Formula  Space group  Case  Theory  Frequency ω at which the normalized cumulative κL of 100 nm grains reaches 50% [1/cm]  Frequency ω at which the normalized cumulative κL of 100 nm grains reaches 90% [1/cm]
Ba2YInSe5  Cmc21  at 300 K  r2SCAN+rVV10  45  104